First-principles data

Calculations on a Zn5Hf4Mg(110) slab in P4/mmm, #123 (t_film = 6.9 Å) with HSE yield a density of states within about 0.2 eV of the Fermi level of 0.464 states/eV per atom.

Calculations on a Sc4Mg5(110) slab in I4/mmm, #139 (t_film = 13.3 Å) with GGA-PBEsol yield a density of states within about 0.2 eV of the Fermi level of 1.351 states/eV per atom.

With GGA-PBEsol, we obtain for the (100) surface of TiRh2Al in I4/mmm (6.2 Å film) a density of states within about 0.2 eV of the Fermi level of 0.943 states/eV per atom.

With BLYP, we obtain for a V5Ge(100) slab in Cmmm, #65 (t_film = 10.3 Å) a density of states within about 0.2 eV of the Fermi level of 1.109 states/eV per atom.

With MGGAC, we obtain for the (100) surface of PdZrAs2 in P4/nmm (9.7 Å film) a density of states within about 0.2 eV of the Fermi level of 0.483 states/eV per atom.

With r²SCAN+SOC, we obtain for a SnCu2Pd2(110) slab in C2/m, #12 (t_film = 10.1 Å) (remark: doubtful) a density of states within about 0.2 eV of the Fermi level of 0.405 states/eV per atom.

With r²SCAN, we obtain for a (110) thin film of Al3AuRu2 (slab thickness of about 11 Å, surface indexed in the ordered cell) a density of states within about 0.2 eV of the Fermi level of 0.297 states/eV per atom.

Calculations on a Zn6TiZr5(010) slab in Cmmm, #65 (t_film = 6.9 Å) with BEEF-vdW (remark: doubtful) yield a density of states within about 0.2 eV of the Fermi level of 0.992 states/eV per atom.

Calculations on an Y3Mg2(101) slab in P4/mmm, #123 (t_film = 10.9 Å) with HSE12s yield a density of states within about 0.2 eV of the Fermi level of 1.112 states/eV per atom.

With r²SCAN+SOC, we obtain for a Sc2SbTe(110) slab in P4/mmm, #123 (t_film = 14.5 Å) a density of states within about 0.2 eV of the Fermi level of 0.523 states/eV per atom.

Calculations on a (110) film of GdCu2In (about 9 Å thick, with Ti for the outermost Gd) with HSE yield a density of states within about 0.2 eV of the Fermi level of 0.297 states/eV per atom, a spin polarisation near the Fermi level of -30.62 % and a largest spin moment on one atom of 7.093 μB.

With GGA-PBEsol, we obtain for a Zn2AgLa(110) slab in Fm-3m, #225 (t_film = 4.8 Å) a density of states within about 0.2 eV of the Fermi level of 0.667 states/eV per atom.